| formula | symmetry | functional | cell volume per atom [A^3/atom] |
|---|---|---|---|
| WMoSe4 | P-3m1 | PBE+D3(BJ) | 20 |